Q: What does HSE06 ΔSCF on r2SCAN+rVV10 geometries give for an I atom (bonded to Hf) of intact adsorbed HfI4 on hydroxylated anatase TiO2(001) surface (4.7 terminal OH/nm²) (surface coverage 0.78 nm⁻²) (remark: not checked against measurements; the real surface's full reconstruction is left out)?
A: The I 3d5/2 binding energy shift relative to I bonded to Hf in gas-phase HfI4 is -1.79 eV.

Task: estimate the harmonic transition-state theory on optB88-vdW//rev-vdW-DF2 result for the dissociation step *RhCl(PF3)2 → *RhCl(PF3) + *PF3 on the (100) facet of Rh (remark: the same calculation in rev-vdW-DF2 missed its lab check on barriers; it probably has a faster way to split).
Answer: log10 of the reverse rate coefficient in s⁻¹ per surface site at 300 °C, for unit coverages of the reacting species 9.7 and log10 of the reactive sticking probability at 300 °C 0.0

Task: estimate the r2SCAN result for a H–O defect pair (H_{i}–O_{P}) in 3C-gallium phosphide (charge +2, Cs symmetry, local vibrational mode: the highest of 4, mainly a stretch of O-H).
Answer: wave number within the harmonic approximation 3579 1/cm, harmonic mode frequency ω (64-site supercell, Brillouin zone sampled at one point) 3592 1/cm, harmonic vibrational frequency of the deuterated defect (H → D) 2605 1/cm and harmonic frequency ω with the defect oxygen atom labeled as ¹⁸O instead of ¹⁶O 3568 1/cm

Task: estimate the RPBE ΔSCF on r2SCAN+rVV10 geometries result for an N atom (bonded to 2 C and Mo, and to Cu of the surface; one of 2 alike) of intact adsorbed Mo(NtBu)2(NMe2)2 on bare Cu(111) (coverage 0.67 per nm²) (remark: not checked against measurements).
Answer: core-level N 1s binding-energy shift (relative to N bonded to 2 C and Mo in gaseous Mo(NtBu)2(NMe2)2, after adding the adsorbate-free surface's work function) 0.24 eV